{"compound": "oxygen-deficient Y-doped rutile TiO2 (2 Ti-site Y and 1 O vacancy in 8 f.u.)", "system": "+2% biaxially strained (110) film, most stable arrangement identified, orthorhombic Imm2, axes as in ideal rutile, taking a ≤ b, single-domain state at constant strain and 0 K", "method": "DFT (LDA)", "remark": "the same calculation in r2SCAN+rVV10 missed its lab check; for one orientation of the dopants; r2SCAN+rVV10 missed a lab check of how strain shifts anatase's soft mode; undoped rutile TiO2 comes out much too soft", "out-of-plane polarization change ΔP_⊥ under a field of 1 MV/cm applied in the softer sense [μC cm⁻²]": 1.20, "out-of-plane W_st at 1 MV/cm (softer field polarity) [J/cm³]": 0.60}
{"compound": "rock-salt MgO with 1 Be for Mg in 16 formula units", "system": "(001) film at +2% biaxial strain, space group Cm, pseudocubic axes a ≤ b, single domain at 0 K and fixed strain", "method": "DFT (LDA)", "remark": "not checked against measurements; r2SCAN+rVV10 missed a lab check of how strain shifts anatase's soft mode; r2SCAN+rVV10 misses the rise in permittivity seen in real (Be,Mg)O films", "out-of-plane polarization change ΔP_⊥ under a field of 1 MV/cm applied in the softer sense [μC cm⁻²]": 0.69, "out-of-plane W_st at 1 MV/cm (softer field polarity) [J/cm³]": 0.35}
{"compound": "perovskite SrTiO3 with 1 La for Sr and 1 Al for Ti in 4 formula units", "system": "lowest arrangement found, (110) film at 0% biaxial strain, space group P1, pseudocubic axes a ≤ b, single domain at 0 K and fixed strain", "method": "DFT-PBEsol", "remark": "the same calculation in r2SCAN+rVV10 missed its lab check; for one orientation of the dopants; seems to include a switch that may be irreversible; the cell is polar, so this may be a frozen ferroelectric's response; r2SCAN+rVV10 missed a lab check of how strain shifts anatase's soft mode; omits the quantum motion that keeps real SrTiO3 non-polar", "out-of-plane polarization change ΔP_⊥ under a field of 1 MV/cm applied in the softer sense [μC cm⁻²]": 17.79, "out-of-plane W_st at 1 MV/cm (softer field polarity) [J/cm³]": 5.02}
{"compound": "perovskite BaTiO3", "system": "(001) film at -3% biaxial strain, space group P4mm, pseudocubic axes a ≤ b, single domain at 0 K and fixed strain", "method": "r2SCAN+rVV10 with PBEsol's Born charges and ε∞", "remark": "this method missed its lab check; the cell is polar, so this may be a frozen ferroelectric's response; r2SCAN+rVV10 missed a lab check of how strain shifts anatase's soft mode", "out-of-plane polarization change ΔP_⊥ under a field of 1 MV/cm applied in the softer sense [μC cm⁻²]": 1.59, "out-of-plane W_st at 1 MV/cm (softer field polarity) [J/cm³]": 0.80}
{"compound": "oxygen-deficient Al-doped rutile TiO2 (2 Ti-site Al and 1 O vacancy in 8 f.u.)", "system": "(001) film, biaxial strain η = -2%, minimum-energy configuration among those sampled, Cm space group, ideal rutile coordinates with a ≤ b, single domain, strain-clamped, at 0 K", "method": "DFT-PBEsol", "remark": "the same calculation in r2SCAN+rVV10 missed its lab check; r2SCAN+rVV10 missed a lab check of how strain shifts anatase's soft mode; undoped rutile TiO2 comes out much too soft", "out-of-plane polarization change ΔP_⊥ under a field of 1 MV/cm applied in the softer sense [μC cm⁻²]": 6.55, "out-of-plane W_st at 1 MV/cm (softer field polarity) [J/cm³]": 3.30}
{"compound": "oxygen-deficient Ga-doped rutile TiO2 (2 Ti-site Ga and 1 O vacancy in 8 f.u.)", "system": "most stable configuration found, (110)-oriented film coherently strained on RuO2, P1 symmetry, axes of the ideal rutile cell with a ≤ b, monodomain, 0 K, fixed strain", "method": "r2SCAN+rVV10 with PBEsol's Born charges and ε∞", "remark": "this method missed its lab check; for one orientation of the dopants; the cell is polar, so this may be a frozen ferroelectric's response; r2SCAN+rVV10 missed a lab check of how strain shifts anatase's soft mode; undoped rutile TiO2 comes out much too soft", "out-of-plane polarization change ΔP_⊥ under a field of 1 MV/cm applied in the softer sense [μC cm⁻²]": 10.35, "out-of-plane W_st at 1 MV/cm (softer field polarity) [J/cm³]": 5.95}
{"compound": "rutile TiO2 with 1 Al for Ti and 1 Ta for Ti in 8 formula units", "system": "lowest arrangement found, (110) film clamped to the lattice of IrO2, space group Cm, the ideal rutile cell's axes a ≤ b, single domain at 0 K and fixed strain", "method": "DFT (LDA)", "remark": "the same calculation in r2SCAN+rVV10 missed its lab check; for one orientation of the dopants; seems to include a switch that may be irreversible; the cell is polar, so this may be a frozen ferroelectric's response; r2SCAN+rVV10 missed a lab check of how strain shifts anatase's soft mode; undoped rutile TiO2 comes out much too soft", "out-of-plane polarization change ΔP_⊥ under a field of 1 MV/cm applied in the softer sense [μC cm⁻²]": 24.22, "out-of-plane W_st at 1 MV/cm (softer field polarity) [J/cm³]": 7.54}
{"compound": "TiO2 in the rutile structure with Al on 1 of the Ti sites and H on 1 of the interstitial sites in 8 formula units", "system": "(101) film commensurately strained to a MoO2 substrate, minimum-energy configuration among those examined, P1, ideal rutile crystal axes, single domain, 0 K, all strains held constant", "method": "r2SCAN+rVV10 with PBEsol's Born charges and ε∞", "remark": "this method missed its lab check; for one orientation of the dopants; the cell is polar, so this may be a frozen ferroelectric's response; r2SCAN+rVV10 missed a lab check of how strain shifts anatase's soft mode; undoped rutile TiO2 comes out much too soft", "out-of-plane polarization change ΔP_⊥ under a field of 1 MV/cm applied in the softer sense [μC cm⁻²]": 6.15, "out-of-plane W_st at 1 MV/cm (softer field polarity) [J/cm³]": 3.07}
{"compound": "oxygen-deficient Al-doped rutile TiO2 (2 Ti-site Al and 1 O vacancy in 8 f.u.)", "system": "lowest arrangement found, (110) film strained 50% of the way to the lattice of IrO2, space group Cm, the ideal rutile cell's axes a ≤ b, single domain at 0 K and fixed strain", "method": "DFT-PBEsol", "remark": "the same calculation in r2SCAN+rVV10 missed its lab check; the cell is polar, so this may be a frozen ferroelectric's response; r2SCAN+rVV10 missed a lab check of how strain shifts anatase's soft mode; undoped rutile TiO2 comes out much too soft", "out-of-plane polarization change ΔP_⊥ under a field of 1 MV/cm applied in the softer sense [μC cm⁻²]": 2.80, "out-of-plane W_st at 1 MV/cm (softer field polarity) [J/cm³]": 1.43}
{"compound": "Ba-substituted perovskite SrTiO3 (4 Ba on Sr sites per 8 formula units)", "system": "one quasi-random cell, (001) film clamped to the lattice of SrRuO3, space group P42mc, pseudocubic axes a ≤ b, single domain at 0 K and fixed strain", "method": "DFT-PBEsol", "remark": "the same calculation in r2SCAN+rVV10 missed its lab check; for one orientation of the dopants; the cell is polar, so this may be a frozen ferroelectric's response; r2SCAN+rVV10 missed a lab check of how strain shifts anatase's soft mode; omits the quantum motion that keeps real SrTiO3 non-polar", "out-of-plane polarization change ΔP_⊥ under a field of 1 MV/cm applied in the softer sense [μC cm⁻²]": 3.72, "out-of-plane W_st at 1 MV/cm (softer field polarity) [J/cm³]": 1.90}
{"compound": "rutile TiO2 with 2 Al for Ti and 1 O vacancy in 16 formula units", "system": "lowest arrangement found, (110) film clamped to the lattice of IrO2, space group Cm, the ideal rutile cell's axes a ≤ b, single domain at 0 K and fixed strain", "method": "r2SCAN+rVV10 with PBEsol's Born charges and ε∞", "remark": "this method missed its lab check; the rutile cell can't hold a distortion that may lower it; for one orientation of the dopants; the cell is polar, so this may be a frozen ferroelectric's response; r2SCAN+rVV10 missed a lab check of how strain shifts anatase's soft mode; undoped rutile TiO2 comes out much too soft", "out-of-plane polarization change ΔP_⊥ under a field of 1 MV/cm applied in the softer sense [μC cm⁻²]": 4.38, "out-of-plane W_st at 1 MV/cm (softer field polarity) [J/cm³]": 2.19}
{"compound": "perovskite-type KNbO3", "system": "(001) film coherently strained by 0% in plane, R3m, pseudocubic frame with a ≤ b, monodomain at 0 K and fixed strain", "method": "DFT (LDA)", "remark": "the same calculation in r2SCAN+rVV10 missed its lab check; seems to include a switch that may be irreversible; the cell is polar, so this may be a frozen ferroelectric's response; r2SCAN+rVV10 missed a lab check of how strain shifts anatase's soft mode", "out-of-plane polarization change ΔP_⊥ under a field of 1 MV/cm applied in the softer sense [μC cm⁻²]": 41.89, "out-of-plane W_st at 1 MV/cm (softer field polarity) [J/cm³]": 2.38}
{"compound": "oxygen-deficient Al-doped rutile TiO2 (2 Ti-site Al and 1 O vacancy in 16 f.u.)", "system": "most stable configuration found, pseudomorphic (110) film on RuO2, Cm symmetry, parent rutile axes a ≤ b, monodomain, 0 K, fixed strain", "method": "r2SCAN+rVV10 with PBEsol's Born charges and ε∞", "remark": "this method missed its lab check; the rutile cell can't hold a distortion that may lower it; for one orientation of the dopants; the cell is polar, so this may be a frozen ferroelectric's response; r2SCAN+rVV10 missed a lab check of how strain shifts anatase's soft mode; undoped rutile TiO2 comes out much too soft", "out-of-plane polarization change ΔP_⊥ under a field of 1 MV/cm applied in the softer sense [μC cm⁻²]": 5.70, "out-of-plane W_st at 1 MV/cm (softer field polarity) [J/cm³]": 2.88}
{"compound": "oxygen-deficient Al-doped rutile TiO2 (2 Ti-site Al and 1 O vacancy in 16 f.u.)", "system": "lowest arrangement found, (101) film strained 50% of the way to the lattice of MoO2, space group P1, the ideal rutile cell's axes, single domain at 0 K and fixed strain", "method": "DFT-PBEsol", "remark": "the same calculation in r2SCAN+rVV10 missed its lab check; the rutile cell can't hold a distortion that may lower it; for one orientation of the dopants; seems to include a switch that may be irreversible; the cell is polar, so this may be a frozen ferroelectric's response; r2SCAN+rVV10 missed a lab check of how strain shifts anatase's soft mode; undoped rutile TiO2 comes out much too soft", "out-of-plane polarization change ΔP_⊥ under a field of 1 MV/cm applied in the softer sense [μC cm⁻²]": 33.66, "out-of-plane W_st at 1 MV/cm (softer field polarity) [J/cm³]": 5.00}
{"compound": "perovskite KTaO3", "system": "(001) film at -1% biaxial strain, space group P4mm, pseudocubic axes a ≤ b, single domain at 0 K and fixed strain", "method": "DFT (LDA)", "remark": "the same calculation in r2SCAN+rVV10 missed its lab check; functionals disagree on how polar it is; seems to include a switch that may be irreversible; the cell is polar, so this may be a frozen ferroelectric's response; r2SCAN+rVV10 missed a lab check of how strain shifts anatase's soft mode; the soft mode is very sensitive to the pseudopotentials", "out-of-plane polarization change ΔP_⊥ under a field of 1 MV/cm applied in the softer sense [μC cm⁻²]": 23.89, "out-of-plane W_st at 1 MV/cm (softer field polarity) [J/cm³]": 3.67}
{"compound": "rutile TiO2 with 2 Ga for Ti and 1 O vacancy in 8 formula units", "system": "lowest arrangement found, (001) film at -2% biaxial strain, space group P1, the ideal rutile cell's axes a ≤ b, single domain at 0 K and fixed strain", "method": "DFT-PBEsol", "remark": "the same calculation in r2SCAN+rVV10 missed its lab check; functionals disagree on whether it's polar; the cell is polar, so this may be a frozen ferroelectric's response; r2SCAN+rVV10 missed a lab check of how strain shifts anatase's soft mode; undoped rutile TiO2 comes out much too soft", "out-of-plane polarization change ΔP_⊥ under a field of 1 MV/cm applied in the softer sense [μC cm⁻²]": 5.18, "out-of-plane W_st at 1 MV/cm (softer field polarity) [J/cm³]": 2.59}